compound, symmetry, system, method, electron affinity [eV]
CsMgTlCl6, P312, "(11-20) surface, 9.9 Å film", HSE, 4.74